DFT results

Calculations on hexagonal InAlO$_{3}$ (P6$_{3}$/mmc, #194) with DFT-HSE06 yield a calculated electronic band gap of 4.1 eV. Calculations on Rh2InSi (Pmmn) with DFT-r2SCAN yield a calculated electronic band gap of 0.0 eV. Calculations on NaScS2 (R-3m) with DFT-HSE06 yield a calculated electronic band gap of 2.7 eV. With DFT-PBE, we obtain for AcSe (Fm-3m) a calculated electronic band gap of 0.0 eV. With DFT-PBEsol, we obtain for tetragonal Cs$_{3}$Cd$_{2}$Cl$_{2}$F$_{5}$ (I4/mmm, #139) a calculated electronic band gap of 3.4 eV. With r2SCAN+rVV10, we obtain for Cs2SrF4 (I4/mmm) a calculated electronic band gap of 6.5 eV. Calculations on tetragonal La$_{2}$ZnO$_{4}$ (I4/mmm, #139) with DFT-HSE06 yield a calculated electronic band gap of 2.1 eV. Calculations on rock-salt yttrium monoxide with DFT-r2SCAN yield a calculated electronic band gap of 0.0 eV.